Simulation summary

## Mo at the Σ7 (321)[-111] symmetric tilt grain boundary in fcc Rh, substituting for Rh 3.4 Å from the boundary plane, one solute atom per 0.81 nm²
DFT (r2SCAN) results
remark: this method missed its lab check
solute binding energy relative to a substitutional site in bulk Rh, negative if bound: 0.08 eV